Cd<sub>5</sub>ZnS<sub>5</sub>Se [P3m1] was studied in PW91, where its theoretical direct band gap equals 0.661 eV. Measurements on GaN (P63mc) find a band gap of 3.4 eV (2H). wurtzite GaN [P63mc] was studied in r²SCAN0, where its theoretical direct band gap equals 4.230 eV.